Computed values

SrZnO2 [Pnma, no. 62]
functional: r²SCAN
magnetic moment: 0.00 μB per atom

BiSiB3O8 [P21/c]
functional: DFT-LDA
magnetic moment: 0.00 μB per atom